First-principles data

When LaCaSi₄ (P6/mmm, hexagonal) is calculated with PBEsol, the electron-phonon resistivity at 300 K is 32.5 μΩ-cm.